SCAN predicts that cubic ordered Nb3In0.5Ga0.5 [No. 200] (remark: doubtful: it includes the strain energy of another functional's geometry) has a mixing enthalpy with respect to Pm-3n Nb3In and Pm-3n Nb3Ga of 8.484 meV per atom.